second intermediate in the aqueous cleavage of the Si-Si bond of Si(OH)F-Si on an edge of a ten-atom cage cut from silicon and capped with H, as on a (100) face (a cluster model of silicon) by OH⁻, 3 further explicit waters, etchant at 1 mol/L, associative path; at this point: with the bond broken and a new group on the center by ωB97M-V/SMD//B3LYP-D4 => IAO partial charge of the central Si 1.62 e, q_IAO(leaving Si) -0.39 e
polar o-ZrO₂ with 12.5% of the cations replaced by Bi and 3.12% of the O sites left vacant as compensation, cell and ions relaxed to zero stress, single Zr₂₈Bi₄O₆₂ SQS cell by LDA (remark: not checked against measurements; uncertain, as one strain is very soft) => Hill-averaged bulk modulus 189 GPa, shear modulus G (VRH) 84 GPa
reaction Fe(PF₃)₂⁺(g) → Fe(PF₃)⁺(g) + PF₃(g) by ωB97M-V//ωB97X-D3(BJ) (remark: not checked against measurements) => dissociation energy at 0 K 1.23 eV
amorphous InGaZnO4 with 6.9 OH per nm², reaction O-H* + SiMe3(NMe2) → O-SiMe3* + HNMe2 (first ligand exchange), 1.16 nm² cell by r2SCAN+rVV10 (remark: one patch of a glass that a learned potential made) => bond distance of the new Si-O bond in the product state 1.67 Å
wurtzite AlN [P63mc], interstitial Ni, neutral, averaged over directions by HSE06 (partly with r2SCAN force constants) + T-matrix and Boltzmann transport (remark: the same calculation in r2SCAN missed its lab check) => critical defect density nc for a 10% loss of lattice thermal conductivity (LTC) at 300 K 4.3e+18 per cm³, critical defect density nc for a 50% loss of lattice thermal conductivity (LTC) at 300 K 7.6e+19 per cm³
hydroxylated α-cristobalite SiO₂(101) with 4.9 single silanols per nm², reaction O-Hf(NEt2)3* → O-HfH(NEt2)2* + EtN=CHMe (β-hydride elimination; following O-H* + Hf(NEt2)4 → O-Hf(NEt2)3* + HNEt2; the grafted Hf is bonded to one O and one OH of the surface), periodic surface cell, 1.63 nm² by RPBE//r2SCAN+rVV10 (remark: not checked against measurements) => energy change of reaction to the separated products at the most favorable site identified 0.67 eV
bare RuAl(110), O atom (bonded to 2 Al and 2 Ru of the surface) of reacted NO (split into N (on Al and Ru) and O (on Al and Ru)), coverage 1.00 per nm² by PBEsol ΔSCF on r2SCAN+rVV10 geometries (remark: not checked against measurements; other products may be lower) => oxygen 1s core-electron binding energy shift (ΔCEBE) from O bonded to 2 H in gaseous H₂O, after addition of the work function of the surface without adsorbate -5.30 eV
amorphous In-Ga-Zn oxide (In:Ga:Zn = 4:2:3), Zn atom (bonded to 4 O; 2.45 Å from the defect) at interstitial H (charge -1; as H on metal; nearest metals Zn at 1.7 Å, In at 2.0 Å, Zn at 2.4 Å, Ga at 3.2 Å and In at 3.2 Å) by r2SCAN (remark: such values missed their lab check; a learned potential made the glass; usually not the lowest form at this charge) => zinc-67 quadrupolar coupling C_Q 24.4 MHz, ηQ 0.66
CCHCHCHCCHCHC(ads) → CHCHCHC(ads) + CCHCHC(ads) on N-covered Rh(111), initial N coverage 4.0 atoms nm⁻², cell cross-section 1.01 nm^2 by r2SCAN+rVV10//rev-vdW-DF2 (remark: the same calculation in rev-vdW-DF2 missed its lab check on clean surfaces' barriers; the layer rearranges into a higher form than its reference, and a lower one may exist; the slab's lower magnetic state isn't used) => barrier height from the adsorbed reactant to the transition state 1.49 eV, transition-state energy relative to the separately adsorbed products 0.95 eV, ΔEa,app (covered − clean), with gas-phase reference states 1.13 eV
gaseous NHCl, name: chlorohydridonitrogen by PBE0-D3(BJ)//ωB97X-D3(BJ) (remark: not checked against measurements) => vertical ionization energy 10.86 eV, vertical EA 0.91 eV, adiabatic electron affinity 1.06 eV, vertical detachment energy of the anion 1.24 eV
the product complex of the gas-phase protolysis GaF3 + HCl → GaClF2 + HF, singlet by ωB97X-D3(BJ) => entropy relative to the separated reactants at 298 K and 1 bar -112.0 J/(mol K), total Hirshfeld charge of the reactant 1 fragment -0.06 e
bare TiN(100) surface, acetone adsorbed, simulation cell cross-section 1.16 nm² by rev-vdW-DF2//r2SCAN+rVV10 (remark: not checked against measurements) => molecular E_ads, negative for exothermic adsorption -0.96 eV
baddeleyite-type hafnia, substitutional As on the O site, 3-fold Hf-coordinated O site, mean distance 2.08 Å, total magnetic moment 0 μB for q = +3 and 1 μB for q = +2, metastable configuration for q = +3 by r2SCAN + one-dimensional multiphonon theory with HSE06 coupling (remark: it has rearranged away from the named sites; one charge is never the lowest (negative U); other routes probably dominate; depends on where the coupling is taken; such values missed their lab check badly, and real capture can be far faster) => direct MPE electron capture cross section at 300 K (initial charge +3) 1.1e-16 cm²
4H-silicon carbide, substitutional Au on the C site, lattice site of multiplicity 2 and Wyckoff letter b, bonded to 4 Si, bond lengths averaging 1.88 Å by G0W0@r2SCAN + r2SCAN relaxation energies (remark: spin-orbit coupling matters here, and is left out; less sure for a partly filled d or f shell; the host's gap may be too narrow; a doubtful quasiparticle; not converged with the cell's size; not checked against measurements) => E(0/1-) - E_VBM 3.05 eV
gas-phase reaction SiH3(OEt) → SiH3 + OEt by PBE0-D3(BJ) => Si-L bond length in the reactant (L = leaving ligand, bound through O) 1.642 Å, Σ(Wiberg-Mayer bond orders) to the leaving ligand 0.79, relaxed force constant (1/compliance constant) of the scissile bond 470 N/m, atoms-in-molecules (AIM) charge on the leaving ligand in the reactant -0.82 e, electronic bond dissociation energy without fragment relaxation 461 kJ/mol
polar orthorhombic HfO₂ (space group Pca2_1) with 12.5% of the cations replaced by Sc and 12.5% by Nb, at zero stress, single quasirandom Hf₂₄Sc₄Nb₄O₆₄ supercell without domain walls, tensor axes: 1 long axis, 3 along P (P = 0 in fluorite) by r2SCAN (remark: not checked against measurements) => second-order elastic constant C44 91 GPa, second-order elastic constant C55 84 GPa, second-order elastic constant C66 127 GPa
a vacancy of S in free-standing monolayer 1T-PtS2 by rev-vdW-DF2 => q at EF = E_VBM + Eg/2 0.00 e
Zr(C₅H₅)₂Cl₂ in the solid state, molecular solid, space group: P1̄, formula units per primitive cell: 4 by r2SCAN+rVV10//rev-vdW-DF2 (remark: the same calculation in rev-vdW-DF2 missed its lab check on differences between like compounds; melting and decomposition are ignored) => log10 vapour pressure (Pa) at 25 °C -3.7, log10 vapour pressure (Pa) at 100 °C 0.2, log10 vapour pressure (Pa) at 150 °C 2.0, log10 vapour pressure (Pa) at 200 °C 3.4, temperature for a sublimation pressure of 1 Torr 427 K
sapphire (aluminum oxide), substitutional P on the Al site, charge +1, spin 1/2, about C3 symmetry, nucleus: O with 4 Al at 1.85 to 1.97 Å, 4.88 Å from the atom with the most spin, mean of 3 alike by HSE06 (remark: this charge is never the stable one) => oxygen-17 hyperfine interaction tensor eigenvalue closest to zero -3.06 MHz, oxygen-17 hyperfine interaction tensor eigenvalue with the middle absolute value -3.07 MHz, oxygen-17 hyperfine interaction tensor eigenvalue farthest from zero -5.78 MHz, core spin-polarisation contribution to A_iso(¹⁷O) 0.60 MHz
aqueous [GeCl4(H2O)], trigonal bipyramidal, singlet by ωB97M-V/SMD//B3LYP-D4 with 12 explicit outer waters (remark: a species often fell apart among outer waters) => total IAO charge of the explicit outer hydration shell 0.25 e
diamond cubic Si [Fd-3m], interstitial N, net spin 1 μB at charge 0 and 0 μB at charge -1, in a metastable form at charge -1 by HISS (remark: this method missed its lab check) => E(0/1-) - E_VBM 1.37 eV, E_CBM - E(0/1-) 0.05 eV
amorphous In-Ga oxide (In:Ga = 1:1), In atom (with a share of the trapped electrons; neighbours O at 2.09, 2.18, 2.24 and 2.36 Å; nearest metal In at 2.98 Å; 1.72 Å from the defect) at an O vacancy (charge 0; the missing O was bonded to 3 In; nearest metals In at 1.7 Å, In at 1.9 Å, In at 2.6 Å, Ga at 3.4 Å and Ga at 3.5 Å) by LAK ΔSCF on r2SCAN geometries (remark: not checked against measurements; a learned potential made the glass) => EB(In 3d) − ⟨EB(In 3d, defect-free film)⟩ -0.20 eV
aqueous Al(OH)₂(H₂O)-OAl(OH)₂(H₂O) + H₂O₂ reaction (Al–O cleaved, etchant O–O bond preserved, Al₂O₃ cluster model), 3 added explicit waters, c(etchant) = 1 mol/L, via initial addition of the new group to the metal by DLPNO-CCSD(T)/CBS//B3LYP-D4 plus ωB97M-V/SMD solvation (remark: this method missed its lab check; includes the metal's uptake of water; the metal may hold too few waters; forms with a further bridge, which can be much lower, were left out) => Gibbs free energy of the product complex relative to the separated reactants at 25 °C 22.4 kJ/mol
bare Pnma-NiSi(010) (shortest cell edge along b), C atom (bonded to 3 H, and to Ni of the surface) of intact adsorbed InMe3, adsorption density 0.89 nm⁻² by PBEsol ΔSCF on r2SCAN+rVV10 geometries (remark: its lab check passed, but had no case like this; the thin slab distorts; the surface is metastable, as it has a lower form; partly dissociated, with a bond stretched by over 18%; at best metastable, as a reacted form is lower) => BE(C 1s) relative to the Fermi edge with single-line experimental calibration 283.19 eV